Calculated properties

crystal, symmetry, system, functional, lattice parameter along the a axis [Å], length of lattice vector c [Å], average bond length at the dopant site (8 nearest neighbors) [Å], relative change in volume per atom [%]
YScZn₆, "P4/mmm, no. 123", "gallium-for-zinc substitution (next to 8 Zn), 1 out of 24", r²SCAN, 4.554, 6.451, 2.773, 0.297